Computed values

Formula, Space group, Case, Theory, Remark, Result
Cr₃PdN, Pm-3m, -, DFT (r2SCAN), -, density of states within about 0.4 eV of the Fermi level 1.217 states/eV per atom; highest zone-centre vibration of the computed cell 680.9 cm⁻¹
ZrSc₇Sb₄, I-42m, -, BLYP, -, density of states within about 0.4 eV of the Fermi level 0.884 states/eV per atom
Ti2IrAl2, P-1, -, DFT (LDA), -, density of states within about 0.4 eV of the Fermi level 0.769 states/eV per atom
W₅TiN₆, P-6m2, -, DFT (r2SCAN), -, density of states within about 0.4 eV of the Fermi level 0.426 states/eV per atom
CrAu5, C2/m, -, DFT-PBEsol, not the ground state, density of states within about 0.4 eV of the Fermi level 0.478 states/eV per atom; spin polarisation near the Fermi level 27.61 %; largest spin moment on one atom 3.679 μB
body-centered cubic Mo, -, -, MS-PBEl, -, density of states within about 0.4 eV of the Fermi level 0.608 states/eV per atom
Sc₆AlGaSi₄, C2/m, -, r2SCAN+SOC, -, density of states within about 0.4 eV of the Fermi level 0.507 states/eV per atom
NiAgBi₂, P-3m1, -, r2SCAN+rVV10, -, density of states within about 0.4 eV of the Fermi level 0.385 states/eV per atom
Li₂CuNi₅, I4/mmm, -, hybrid DFT (HSE06), -, density of states within about 0.4 eV of the Fermi level 0.177 states/eV per atom; spin polarisation near the Fermi level 29.49 %; largest spin moment on one atom 0.918 μB
TaNb₂AlB₈, P6/mmm, -, hybrid DFT (HSE06), -, density of states within about 0.4 eV of the Fermi level 0.209 states/eV per atom
Ti4Co7Ni, P2/m, at 5 GPa, DFT-PBEsol, -, density of states within about 0.4 eV of the Fermi level 1.343 states/eV per atom
PdPt₂Te₃Se₃, R3, -, r2SCAN+rVV10, -, density of states within about 0.4 eV of the Fermi level 0.362 states/eV per atom; highest zone-centre vibration of the computed cell 200.7 cm⁻¹